CaC<sub>2</sub> [P-1, triclinic]
functional: r2SCAN meta-GGA
magnetic moment per atom: 0.00 Bohr magnetons per atom

Cu<sub>5</sub>Co<sub>3</sub>Ca [Amm2, orthorhombic]
functional: r2SCAN meta-GGA
remark: the magnetic order is undecided
magnetic moment per atom: 0.59 Bohr magnetons per atom

NiCoSnS4 [P4/nmm]
functional: r²SCAN+rVV10
remark: the magnetic order is undecided
magnetic moment per atom: 0.00 Bohr magnetons per atom

PdRu<sub>3</sub> [P-6m2, hexagonal]
functional: r2SCAN meta-GGA
magnetic moment per atom: 0.00 Bohr magnetons per atom